DFT results

We ran r2SCAN on trigonal AsF6NiRb in P3, no. 143 and found that its magnetic moment is 0.22 μB per atom. When La2MnO4 in I4/mmm is calculated with HSE06, the magnetic moment is 0.00 μB per atom. We ran HSE06 on NaFeSe3 in R-3 and found that its magnetic moment is 0.01 μB per atom. When tetragonal Ag3MnS4 in I-42m, no. 121 is calculated with WC, the magnetic moment is 0.25 μB per atom. We ran r2SCAN on trigonal BaO6PRh in P312, no. 149 and found that its magnetic moment is 0.22 μB per atom. We ran PBEsol on IrAg2Co3 in P2/m and found that its magnetic moment is 0.95 μB per atom. We ran PBEsol+SOC on trigonal S3SeVW in P3m1, no. 156 and found that its magnetic moment is 0.12 μB per atom. We ran PBEsol on tetragonal Co2NiPt5 in I4/mmm, no. 139 and found that its magnetic moment is 0.79 μB per atom.